Computed values

La2LuScO6 (P3m1) by GGA-PBEsol -> atomic volume 13.9 Å^3/atom
LaAgCdP2 (P3m1), neutral Cd-on-P antisite (next to 1 Ag, 3 Cd and 3 La), 30-atom host supercell, chemical potentials taken from the elemental phases by HSE (remark: doubtful: it includes the strain energy of another functional's geometry) -> E_f 3.26 eV
Fe2Pt2PdNi2 (100) surface (C2/m), 8.1 Å thick film by rMS-RPBEl (remark: doubtful: it includes the strain energy of another functional's geometry) -> surface energy σ 2.19 J/m2
Y4Si5Ge (C2/m) by PET-OMAD-S (machine-learned potential) -> G_Hill 56.21 GPa, polycrystalline Young's modulus (Hill) 137.7 GPa, maximum zone-centre phonon frequency ω_max of the modelled cell 388.0 cm⁻¹, Y2Ge3–Y2Si3 mixing energy (Immm endmembers as reference) 2.915 meV per atom, Poisson's ratio (Voigt–Reuss–Hill average) 0.225, polycrystalline longitudinal elastic wave velocity v_l 5.752 km/s